DFT results

crystal & space group & system & theory & remark & result \\
\hline
a C dangling bond (backed by three Si) with added SH near the interface of Al2O3 on 4H-SiC(0001) & - & 1.1 Å into the 4H-SiC from interface 2, the C face, (000-1), of 4H-SiC against Al2O3 & hybrid DFT (HSE06) & one site in one model; the glass itself may hold the carrier; a lower structure may be missing; the passivant also bonds to other atoms; the passivant doesn't stay bonded at the defect; the defect moves or rebonds away from this site; a nearby site is lower; a lower state of another sort isn't counted; its depth differs with its charge; this method missed its lab check & transition level above valence band of 4H-SiC (0/-1) 2.32 eV \\
Mo2C & Pbcn & Rh on C's site, rich limits set by the pure elements or spontaneous vacancies, ignoring other compounds & DFT (r2SCAN) & not checked against measurements & solution energy (Mo-rich, Rh from bulk Rh) 4.21 eV; solution energy (C-rich, Rh from bulk Rh) 4.72 eV \\
an O vacancy with 2 N in place of 2 O beside it near the interface of amorphous HfO2 on amorphous In2O3 & - & 2.0 Å into the amorphous HfO2 from interface 1 & TASK & one site in one model; shallow levels aren't counted; the defect moves or rebonds away from this site; a nearby site is lower; a lower state of another sort isn't counted; includes a wider rearrangement of the stack; a more oxidized form may be more stable & stable charge with the Fermi level at the VBM of amorphous In2O3 6 e \\
InGaZnO$_4$ & P2/m & nearest-neighbor $\mathrm{W_{In}}$–$\mathrm{v_{Ga}}$ pair, Ga and Zn ordered in rows, charge -1, spin 1/2, on the In site with 6 O at a mean 2.19 Å, about C1 symmetry, nucleus: In with 6 O at 2.13 to 2.31 Å, 3.34 Å from the atom with the most spin & r2SCAN on HSE06 geometries & sensitive to the k-mesh; the isotropic part lacks core polarization & isotropic ¹¹⁵In hyperfine coupling a 464 MHz; axial ¹¹⁵In hyperfine coupling b (A∥ = a + 2b) 4.98 MHz \\